Computed values

[r²SCAN] TiN (titanium mononitride) (No. 225), cleavage fracture on a (100) plane decorated with P_N substitutional defects, 2.79 P/nm² (1 per 4 in-plane primitive cells), charge-neutral cell, cleaved between planes 2.12 Å apart, Ti and N in the outermost layer of both faces (remark: not checked against measurements): change in the relaxed work of separation per P atom (its segregation energy from the crystal to the new surface, negative if it embrittles) = -3.67 eV, relative change in the relaxed work of separation (from the pure crystal's) = -55.6 %, relaxed work of separation (both faces together) = 1.314 J/m²